Calculated properties

crystal & symmetry & method & formation enthalpy [eV atom⁻¹] \\
\hline
InAlTe2 & R-3m & TM & -0.26 \\